Calculated properties

| formula | system | method | remark | vacuum level offset between the modified and unmodified surfaces (modified minus unmodified), referenced to the bulk-like region of the slab [eV] |
|---|---|---|---|---|
| (1̄11) surface of monoclinic HfO₂, bare at first, after ligand exchange of 6.9 O per nm² at a ratio of 2 Br per O | in-plane supercell area: 1.31 nm2 | rev-vdW-DF2//r2SCAN+rVV10 | a rebuilt layer, which a real surface needn't reach | 1.80 |